| Compound | Space group | System | Method | Calculated band gap [eV] |
|---|---|---|---|---|
| Ca4NPTe | #63 | - | DD-r2SCANH | 1.9 |
| manganese hafnium nitride (MnHfN2) | #156 | on the lattice of ZnHfN2 | SCAN+rVV10 | 0.0 |